We ran rev-vdW-DF2 on montroydite (mercury oxide) (biaxially strained by -2.4% in the (010) plane) and found that its strain energy per atom is 7.870 meV per atom and its direction-averaged in-plane stress σip (positive for tension) is -3.254 GPa.

We ran GFN1-xTB (tight binding) on tetragonal ordered GaP0.875Sb0.125 (space group I-42m) (ε_biax = +1.6% in the (001) plane, all other strains zero) and found that its strain energy per atom is 5.343 meV per atom and its direction-averaged in-plane stress σip (positive for tension) is 2.228 GPa.

When monoclinic copper(I) ferrite (space group C2/m) (biaxially strained by +2.4% in the (001) plane) is calculated with PBEsol (remark: doubtful), the strain energy per atom is 4.801 meV per atom.

We ran PBEsol on beta-MoSi2 (space group P6222) (+1.5% uniaxial strain along [0001]) and found that its strain energy per atom is 3.310 meV per atom and its σ (uniaxial, tension positive) is 5.309 GPa.

When cubic tungsten(VI) sulfide (space group Pm-3m) (+1% axial strain in the [111] direction) is calculated with PBEsol (remark: doubtful: the k-mesh, or the interpolation on it, may be too coarse), the strain energy per atom is 0.521 meV per atom and the σ (uniaxial, tension positive) is 0.689 GPa.

When rhombohedral MgVBr6 (space group R-3) (biaxially strained by -3% in the (0001) plane) is calculated with MACE-MPA-0 (machine-learned potential), the strain energy per atom is 5.525 meV per atom and the direction-averaged in-plane stress σip (positive for tension) is -1.177 GPa.

When tetragonal MgRuCo2C (space group P4/mmm) (ε_biax = +3% in the (001) plane, all other strains zero) is calculated with LDA, the strain energy per atom is 30.14 meV per atom and the direction-averaged in-plane stress σip (positive for tension) is 12.15 GPa.

We ran r²SCAN on Ba2BiTaO6 (space group C2/m) (-4.5% uniaxial strain along [010], other dimensions held) (remark: doubtful: two programs disagree under PBEsol) and found that its strain energy per atom is 24.51 meV per atom.

We ran r2SCAN+D3(BJ) on monoclinic La4SiGeBr4 (space group P2/m) (+3.6% shear deformation between [100] and [010]) and found that its strain energy per atom is 3.357 meV per atom and its shear stress τ is 0.886 GPa.

When trigonal Ti2W7 (space group P-3m1) (+3.6% axial strain in the [1-100] direction) is calculated with EAM (force field), the strain energy per atom is 19.77 meV per atom and the σ (uniaxial, tension positive) is 10.52 GPa.

When Zr2TaNbGe2 (space group Immm) (+1.2% biaxial strain in the (001) plane) is calculated with PET-OMAD-S (machine-learned potential), the strain energy per atom is 4.247 meV per atom and the direction-averaged in-plane stress σip (positive for tension) is 3.007 GPa.

We ran GFN1-xTB (tight binding) on monoclinic VTi5C6 (space group C2/m) (ε_biax = +1.5% in the (100) plane, all other strains zero) and found that its strain energy per atom is 8.165 meV per atom and its direction-averaged in-plane stress σip (positive for tension) is 8.632 GPa.

When W2Co2NiRh (space group C2) (-1.6% biaxial strain in the (001) plane) is calculated with r²SCAN (remark: doubtful), the strain energy per atom is 12.04 meV per atom.

We ran r²SCAN on ZnGa3 (space group P4/mmm) (+0.5% uniaxial strain along [110]) (remark: doubtful) and found that its strain energy per atom is 0.151 meV per atom.

We ran r²SCAN on ScRh4In3 (space group R-3m) (+6.75% shear strain between [1-100] and [0001]) and found that its strain energy per atom is 15.11 meV per atom and its shear stress τ is 4.372 GPa.

We ran OFR2 on rhombohedral ordered Al0.5Ga0.5 (space group R-3m) (biaxially strained by -1.5% in the (0001) plane) (remark: doubtful: the k-mesh, or the interpolation on it, may be too coarse) and found that its strain energy per atom is 4.818 meV per atom and its direction-averaged in-plane stress σip (positive for tension) is -2.409 GPa.

When hexagonal CaSb (space group P6_3/mmc) (biaxially strained by +4.5% in the (0001) plane) is calculated with LAK (remark: doubtful: the k-mesh, or the interpolation on it, may be too coarse), the strain energy per atom is 29.97 meV per atom and the direction-averaged in-plane stress σip (positive for tension) is 3.098 GPa.

We ran MACE-MPA-0 (machine-learned potential) on tetragonal Ti2Cr2N3 (space group I4/mmm) (+2.25% shear deformation between [110] and [001]) and found that its strain energy per atom is 1.326 meV per atom and its shear stress τ is 1.946 GPa.

When monoclinic Te2SeSO8 (space group Cm) (+1% uniaxial deformation along [010], cell otherwise fixed) is calculated with PET-OMat-S (machine-learned potential), the strain energy per atom is 1.015 meV per atom and the σ (uniaxial, tension positive) is 1.930 GPa.

When Sn4SiGe3 (space group R3m) (-1.5% uniaxial strain along [0001]) is calculated with MACE-MPA-0 (machine-learned potential), the strain energy per atom is 1.346 meV per atom and the σ (uniaxial, tension positive) is -1.012 GPa.

We ran HISS+SOC on monoclinic Sn4Si9C (space group Cm) (-1.6% axial strain in the [001] direction) and found that its strain energy per atom is 2.947 meV per atom and its σ (uniaxial, tension positive) is -2.801 GPa.

When orthorhombic YAuOS (space group Cmme) (biaxially strained by +2% in the (001) plane) is calculated with r²SCAN, the strain energy per atom is 6.541 meV per atom and the direction-averaged in-plane stress σip (positive for tension) is 2.938 GPa.

We ran PBEsol on orthorhombic SrAu2GeO4 (space group I222) (-3% axial strain in the [010] direction) and found that its strain energy per atom is 4.936 meV per atom and its σ (uniaxial, tension positive) is -3.191 GPa.

When ZnInPO (space group Pmc21) (-1.5% uniaxial strain along [100]) is calculated with CHGNet 0.3.0 (machine-learned potential) (remark: doubtful: it relaxed to a cell whose proportions differ from the given one's by over 8%), the strain energy per atom is 0.482 meV per atom and the σ (uniaxial, tension positive) is -0.554 GPa.